Q: What does harmonic transition-state theory on RPBE//rev-vdW-DF2 give for the reaction Si3H8* → SiH3SiH2SiH2* + H* on Si-terminated CoSi2(111) precovered with 6.3 CH2CHCH2 per nm² (1.12 nm² cell) (remark: the barrier may be too high, as the path starts above the reactants' lowest state; the surface itself rearranges; the layer rearranges into a higher form than its reference, and a lower one may exist; the search may have missed a lower arrangement of the layer; a lower path may have been missed; only an estimate, as no saddle converged)?
A: The log10 of the probability of reaction per impinging gas molecule at 300 °C, provided the layer does not block it is -27.0.